r2SCAN+U run on BaNiO6Se2 [No. 15] finished: formation enthalpy = -1.6 eV per atom
r²SCAN run on CuGe2PdY [No. 119] finished: ρ × λ (worst axis) = 16.8 ×10⁻¹⁶ Ω m²
r²SCAN run on TiRuOsSi [F-43m] finished: electron occupation of the 3p subshell per silicon atom = 2.8, normalized first moment of the occupied Si 3p projected density of states about the VBM = -5.30 eV
r2SCAN shifted to the HSE06 gap run on Ac2NpO8Rb [No. 10] finished: theoretical absorption edge offset above Eg = 0.78 eV, photon energy hν at the 10 per micron onset of direct absorption = 3.31 eV, α_direct at λ = 589 nm = 0.00 per μm, maximum theoretical PV efficiency for a 0.5-micrometer-thick absorber (direct absorption only) = 4.0 %